gaseous Cu(acac)(PMe3), name: (acetylacetonato)(trimethylphosphine)copper
functional: G0W0@ωB97X-D3(BJ)//ωB97X-D3(BJ)
remark: not checked against measurements
binding energy of occupied level 31 (counted from the highest, with levels of like energy grouped): 30.4 eV